r2SCAN+rVV10 predicts that w-ZnO with 8.33% La and 4.17% compensating vacancies on the cation sublattice (stress-free, Zn42La4O48 SQS supercell, one configuration) has a V/N_cation of 24.09 Å^3, a c/a axial ratio of 1.631 and an internal parameter u averaged over the cell of 0.3716.